4H-SiC, substitutional Ni impurity at the Si site, on the hexagonal site of Si, net spin 2 μB at charge 0 and 3 μB at charge -1 / HSE (remark: such barriers missed their lab check, and real ones can be far lower) / non-radiative hole-capture barrier by Marcus theory, starting from charge state -1 0.28 eV
hexagonal GaN, Ti in an interstitial position, net spin 0 μB at charge +4 and 1 μB at charge +3 / HISS (remark: an unsure charge correction; such barriers missed their lab check, and real ones can be far lower) / Marcus activation energy for electron capture by the defect in charge state +4 2.04 eV / classical activation energy for hole capture at charge +3, from the CC diagram 0.00 eV / non-radiative hole-capture barrier by Marcus theory, starting from charge state +3 0.00 eV
diamond-cubic Ge (Fd-3m, no. 227), complex formed by a single vacancy and H in an interstitial position, net spin 0 μB at charge -1 and 1 μB at charge -2 / HISS (remark: the spin is unsure; other motions may carry the capture; such barriers missed their lab check, and real ones can be far lower) / non-radiative hole-capture barrier by Marcus theory, starting from charge state -2 0.48 eV
β-Si<sub>3</sub>N<sub>4</sub> (P6<sub>3</sub>/m, no. 176), Fe in an interstitial position, net spin 2 μB at charge 0 and 3 μB at charge -1, in a metastable form at charge 0 / DD-r2SCAN (remark: a lower electronic state was found; such barriers missed their lab check, and real ones can be far lower) / non-radiative hole-capture barrier by Marcus theory, starting from charge state -1 1.27 eV
alpha-Al2O3 (R-3c), interstitial Co, net spin 0 μB at charge -1 and 1 μB at charge -2 / HISS (remark: a lower electronic state was found; the carrier changes its orbital on the way; one vibration describes it poorly; other motions may carry the capture; from an extrapolated curve; such barriers missed their lab check, and real ones can be far lower) / non-radiative hole-capture barrier by Marcus theory, starting from charge state -2 2.20 eV
diamond cubic Si (Fd-3m), Cl on Si's site, net spin 0 μB at charge +1 and 1 μB at charge 0 / DD-r2SCAN (remark: the spin is unsure; may be a broken-symmetry spin state; other motions may carry the capture; such barriers missed their lab check, and real ones can be far lower) / Marcus activation energy for electron capture by the defect in charge state +1 0.17 eV / non-radiative hole-capture barrier by Marcus theory, starting from charge state 0 0.38 eV
monoclinic ordered Hf<sub>0.5</sub>Zr<sub>0.5</sub>O<sub>2</sub> (Pc, no. 7), substitutional W impurity at the Hf site, net spin 1 μB at charge +1 and 2 μB at charge 0 / HSE (remark: the host also self-traps holes; such barriers missed their lab check, and real ones can be far lower) / non-radiative hole-capture barrier by Marcus theory, starting from charge state 0 1.67 eV
monoclinic HfO2 (P21/c), Os on Hf's site, net spin 3 μB at charge +1 and 2 μB at charge 0 / HSE (remark: such barriers missed their lab check, and real ones can be far lower) / Marcus activation energy for electron capture by the defect in charge state +1 1.48 eV
monoclinic InGaZnO<sub>4</sub> (P2/m, no. 10), substitutional Re impurity at the Ga site, with its cations ordered, net spin 0 μB at charge +4 and 1 μB at charge +3 / r²SCAN (remark: one charge would lose its carrier to a band; such barriers missed their lab check, and real ones can be far lower) / Marcus activation energy for electron capture by the defect in charge state +4 0.41 eV / classical activation energy for hole capture at charge +3, from the CC diagram 0.30 eV / non-radiative hole-capture barrier by Marcus theory, starting from charge state +3 0.29 eV
zinc-blende InP (F-43m, no. 216), substitutional Au impurity at the In site, net spin 2 μB at charge 0 and 1 μB at charge -1 / DD-r2SCAN (remark: the spin is unsure; such barriers missed their lab check, and real ones can be far lower) / Marcus activation energy for electron capture by the defect in charge state 0 1.21 eV / non-radiative hole-capture barrier by Marcus theory, starting from charge state -1 0.30 eV
monoclinic ZrO<sub>2</sub>, substitutional Re impurity at the Zr site, net spin 1 μB at charge +2 and 2 μB at charge +1 / DD-r2SCAN (remark: the host also self-traps holes; such barriers missed their lab check, and real ones can be far lower) / non-radiative hole-capture barrier by Marcus theory, starting from charge state +1 0.36 eV
zinc-blende Si<sub>0.5</sub>Ge<sub>0.5</sub>, substitutional Mn impurity at the Si site, an ordered alloy, net spin 2 μB at charge +1 and 3 μB at charge 0 / DD-r2SCAN (remark: may be a broken-symmetry spin state; the carrier changes its orbital on the way; such barriers missed their lab check, and real ones can be far lower) / non-radiative hole-capture barrier by Marcus theory, starting from charge state 0 0.01 eV